Simulation summary

GdMgNi₄ (F4̄3m, #216), (2 1 1) face / DFT (r2SCAN) / E_surf 1.84 J m-2